According to DFT (LDA), an orthorhombic MoPt2(001) slab (space group Immm) (thickness t = 8.3 Å) has a WF of 5.43 eV.

According to DFT (LDA), a sheet of hexagonal NbS2 (niobium(IV) sulfide) (space group P-6m2) (1L nanosheet) has a formation energy of -1.20 eV/atom.

At the DFT-PBEsol level, a platinum dopant on a palladium site in B2 MnPd (1 of 16 replaced) shows a length of lattice vector a of 3.050 Å, a mean dopant-site bond length (CN = 8) of 2.637 Å and an atomic volume change ΔΩ/Ω_0 of 0.020 %.

At the DFT-HSE06 level, monoclinic YLuW2N6 (space group C2/c) shows a volume of 15.3 Å^3/atom.

At the DFT-HSE06 level, a tetragonal Ti3Ru4Al(100) slab (space group I4/mmm) (thickness t = 4.3 Å) shows a calculated bandgap energy of 0.00 eV.

According to HSEsol, Sr2Cu2CoO2Se2 (space group I4/mmm) has a highest spin magnetic moment among all atomic sites of 2.691 μ_B.

According to N12, monoclinic CaMg5Se6 (space group C2/m) (remark: doubtful) has an electron effective mass of 0.15 mₑ.

According to DFT-r2SCAN, a (010) film of MgNi5 (about 11 Å thick, with Pt for the outermost Ni) has a calculated bandgap energy of 0.00 eV.